Calculated properties

- attack of water on silicon (modeled by the SiH(SiH3)2-H cluster), aided by H3PO4(aq), with rupture of the Si–H bond, reactants plus 3 explicit H2O, etchant conc. 1 M, direct non-adduct route: ωB97M-V/SMD//B3LYP-D4 (remark: this method missed its lab check) in vacuo electronic energy contribution to the free energy of activation at 25 °C 89.4 kJ/mol, solvation part of ΔG_act (continuum model, T = 25 °C) -3.6 kJ/mol, contribution of the zero-point energy change to the free energy of activation at 25 °C -5.2 kJ/mol, ΔH‡_thermal (25 °C, excl. ZPE) -1.3 kJ/mol, entropic component of the activation free energy (−TΔS, 25 °C) 54.5 kJ/mol
- the aqueous cleavage of the Si-N bond of Si(OH)3-NHSi(OH)3 (a cluster model of silicon nitride) by HF, 3 further explicit waters, etchant at 1 mol/L, associative path: ωB97M-V/SMD//B3LYP-D4 (remark: this method missed its lab check; ωB97M-V's Si-N barriers are far below those from measured etch rates) in vacuo electronic energy contribution to the free energy of activation at 25 °C -63.9 kJ/mol, solvation part of ΔG_act (continuum model, T = 25 °C) 30.2 kJ/mol, contribution of the zero-point energy change to the free energy of activation at 25 °C 19.2 kJ/mol, ΔH‡_thermal (25 °C, excl. ZPE) -3.5 kJ/mol, entropic component of the activation free energy (−TΔS, 25 °C) 60.0 kJ/mol
- Al-O bond scission by aqueous H2PO4⁻ in Al(OH)2(H2O)-OSi(OH)3 (a model cluster for Al silicate), microsolvated by 3 extra waters, 1 mol/L etchant, metal binds the entering ligand first: ωB97M-V/SMD//B3LYP-D4 (remark: this method missed its lab check; the metal has fewer neighbors than in many solids, so may react far more easily than its film; the metal may hold too few waters; ωB97M-V's barriers on metals are below measured ones; forms with a further bridge, which can be much lower, were left out) in vacuo electronic energy contribution to the free energy of activation at 25 °C 80.0 kJ/mol, solvation part of ΔG_act (continuum model, T = 25 °C) -39.0 kJ/mol, contribution of the zero-point energy change to the free energy of activation at 25 °C 0.0 kJ/mol, ΔH‡_thermal (25 °C, excl. ZPE) -2.0 kJ/mol, entropic component of the activation free energy (−TΔS, 25 °C) 4.2 kJ/mol
- aqueous reaction of water with the SiO2 model cluster Si(OH)3-OSi(OH)3 that breaks the Si–O bond, associative reaction in pure water with 2 more waters included explicitly: ωB97M-V/SMD//B3LYP-D4 (remark: this method missed its lab check) in vacuo electronic energy contribution to the free energy of activation at 25 °C -8.9 kJ/mol, solvation part of ΔG_act (continuum model, T = 25 °C) 32.4 kJ/mol, contribution of the zero-point energy change to the free energy of activation at 25 °C 10.7 kJ/mol, ΔH‡_thermal (25 °C, excl. ZPE) -9.2 kJ/mol, entropic component of the activation free energy (−TΔS, 25 °C) 63.5 kJ/mol
- Ti-O bond breaking by aqueous HF/H3O⁺ etchant in the Ti(OH)3-OSi(OH)3 cluster model of Ti silicate, with 3 extra waters treated explicitly, 1 mol L⁻¹ preassembled etchant, metal first coordinates the incoming group: ωB97M-V/SMD//B3LYP-D4 (remark: this method missed its lab check; the metal has fewer neighbors than in many solids, so may react far more easily than its film; the metal may hold too few waters; ωB97M-V's barriers on metals are below measured ones; forms with a further bridge, which can be much lower, were left out) in vacuo electronic energy contribution to the free energy of activation at 25 °C -16.4 kJ/mol, solvation part of ΔG_act (continuum model, T = 25 °C) 51.1 kJ/mol, contribution of the zero-point energy change to the free energy of activation at 25 °C -4.0 kJ/mol, ΔH‡_thermal (25 °C, excl. ZPE) -1.4 kJ/mol, entropic component of the activation free energy (−TΔS, 25 °C) 3.2 kJ/mol
- Ga-As hydrolysis step in acidic wet etching of GaAs (modeled by the Ga(OH)2(H2O)-AsH2 cluster) with aqueous H3O⁺, no further explicit waters, etchant at 1 mol/L, hydrolysis: ωB97M-V/SMD//B3LYP-D4 (remark: this method missed its lab check; the metal has fewer neighbors than in many solids, so may react far more easily than its film; the metal may hold too few waters; with so few waters the separated reactants lie too high, so the etchant seems too reactive; ωB97M-V's barriers on metals are below measured ones) in vacuo electronic energy contribution to the free energy of activation at 25 °C 154.7 kJ/mol, solvation part of ΔG_act (continuum model, T = 25 °C) -58.6 kJ/mol, contribution of the zero-point energy change to the free energy of activation at 25 °C -16.3 kJ/mol, ΔH‡_thermal (25 °C, excl. ZPE) 0.2 kJ/mol, entropic component of the activation free energy (−TΔS, 25 °C) -0.8 kJ/mol
- H3PO4-mediated hydrolytic Si-O cleavage of SiF3-OB(OH)2 (a cluster representing borosilicate glass) in water, with 3 extra explicit water molecules and 1 M etchant, via an associative route: ωB97M-V/SMD//B3LYP-D4 (remark: this method missed its lab check) in vacuo electronic energy contribution to the free energy of activation at 25 °C -36.8 kJ/mol, solvation part of ΔG_act (continuum model, T = 25 °C) 5.7 kJ/mol, contribution of the zero-point energy change to the free energy of activation at 25 °C 13.2 kJ/mol, ΔH‡_thermal (25 °C, excl. ZPE) -4.7 kJ/mol, entropic component of the activation free energy (−TΔS, 25 °C) 65.7 kJ/mol
- aqueous reaction of water with the SiGe model cluster SiH(GeH3)2-GeH3 that breaks the Si–Ge bond, associative reaction in pure water with 3 more waters included explicitly: ωB97M-V/SMD//B3LYP-D4 (remark: this method missed its lab check; ωB97M-V's barriers for Ge and SiGe are far above those from measured etch rates) in vacuo electronic energy contribution to the free energy of activation at 25 °C 136.0 kJ/mol, solvation part of ΔG_act (continuum model, T = 25 °C) -62.0 kJ/mol, contribution of the zero-point energy change to the free energy of activation at 25 °C -0.4 kJ/mol, ΔH‡_thermal (25 °C, excl. ZPE) -0.8 kJ/mol, entropic component of the activation free energy (−TΔS, 25 °C) 46.7 kJ/mol